Simulation summary

YScCu₂Te₄ (space group #10) by HSE -> calculated band gap 0.8 eV
Mo₂FePt₉ (space group #123) by r²SCAN -> c13 208.6 GPa, c33 344.7 GPa, c44 117.6 GPa, maximum local spin moment 3.610 μ_B, ν (Hill average) 0.344, longitudinal acoustic velocity (polycrystalline average) 4.560 km/s
AgGe2Te3 (space group C2/c) by r²SCAN -> minimum first-shell distance around Ge 2.881 Å, longest Ge bond length in the first coordination shell 3.016 Å
ordered In₀.₆Al₀.₄P (space group #12), biaxial ε_∥ = -2.4%, (001) plane by PET-OMat-S (machine-learned potential) -> strain energy per atom 10.87 meV per atom, mean in-plane stress σ_∥ (positive = tensile) -3.952 GPa
MoAu₄ (space group #87) by DFT-LDA (remark: doubtful: it includes the strain energy of another functional's geometry) -> heat of formation 0.3 eV atom⁻¹
Co3Ir4 (space group I4/mmm) by GGA-PBEsol -> volumetric mass density 17.85 g/cm³, average nearest-neighbour interatomic distance 2.537 Å, lattice parameter along the a axis 2.659 Å, lattice parameter c 24.88 Å, mean distance between the cobalt site and the 12 closest atoms 2.573 Å
AuAl₈ (space group #139), biaxial ε_∥ = +1.5%, (100) plane by r²SCAN -> density of electronic states g(E) within roughly 0.2 eV on either side of the Fermi level 0.312 states/eV per atom, strain energy per atom 4.347 meV per atom, mean in-plane stress σ_∥ (positive = tensile) 2.776 GPa
Pb₃SnTe₄ (space group #12), biaxial ε_∥ = -1%, (001) plane by GGA-PBEsol -> strain energy per atom 1.874 meV per atom, mean in-plane stress σ_∥ (positive = tensile) -0.914 GPa